hexagonal aluminium oxide hydroxide (space group #186), scheme: MBD-FI, parts: layers | HSE06+MBD-FI (on r2SCAN+rVV10's structures) | interlayer binding energy (HSE06+MBD-FI): 130.3 meV/Å²
CdI2-type manganous iodide, scheme: MBD-FI, parts: layers | HSE06+MBD-FI (on r2SCAN+rVV10's structures) | interlayer binding energy (HSE06+MBD-FI): 10.6 meV/Å²
orthorhombic palladium disulfide, scheme: MBD-FI, parts: layers | HSE06+MBD-FI (on r2SCAN+rVV10's structures) | interlayer binding energy (HSE06+MBD-FI): 24.0 meV/Å²
Fe9Si13O29(OH)9N (space group P1), scheme: MBD-FI, parts: layers | HSE06+MBD-FI (on r2SCAN+U+rVV10's structures) | interlayer binding energy (HSE06+MBD-FI): 5.6 meV/Å²
monoclinic ZrBi$_3$ intermetallic (space group #11), scheme: MBD-FI, parts: layers | HSE06+MBD-FI (on r2SCAN+D4's structures, with its gain from restacking) | interlayer binding energy (HSE06+MBD-FI): 30.8 meV/Å²
Si2O3S (space group C2/m), scheme: MBD-FI, parts: layers | HSE06+MBD-FI (on r2SCAN+rVV10's structures) | interlayer binding energy (HSE06+MBD-FI): 5.5 meV/Å²
rhombohedral I$_7$Sc$_6$TaTe$_7$ (space group #155), scheme: MBD-FI, parts: layers | HSE06+MBD-FI (on r2SCAN+D4's structures) | interlayer binding energy (HSE06+MBD-FI): 11.2 meV/Å²
orthorhombic GaGe$_2$Si$_{15}$Te$_2$ (space group #36), scheme: MBD-FI, parts: layers | HSE06+MBD-FI (on r2SCAN+D4's structures) | interlayer binding energy (HSE06+MBD-FI): 14.1 meV/Å²
BaCrP (space group P4/nmm), scheme: MBD-FI, parts: layers | HSE06+MBD-FI (on r2SCAN+rVV10's structures) | interlayer binding energy (HSE06+MBD-FI): 50.5 meV/Å²
monoclinic HN$_3$NiO$_9$ (space group #7), scheme: MBD-FI, parts: layers | HSE06+MBD-FI (on r2SCAN+U+rVV10's structures) | interlayer binding energy (HSE06+MBD-FI): 5.4 meV/Å²
orthorhombic zirconium chloride (space group #18), scheme: MBD-FI, parts: layers | HSE06+MBD-FI (on r2SCAN+rVV10's structures) | interlayer binding energy (HSE06+MBD-FI): 9.4 meV/Å²
orthorhombic BiCu$_2$S$_4$Sb (space group #31), scheme: MBD-FI, parts: layers | HSE06+MBD-FI (on r2SCAN+D4's structures) | interlayer binding energy (HSE06+MBD-FI): 54.7 meV/Å²
monoclinic GeSSe (space group #15), scheme: MBD-FI, parts: layers | HSE06+MBD-FI (on r2SCAN+D4's structures) | interlayer binding energy (HSE06+MBD-FI): 11.3 meV/Å²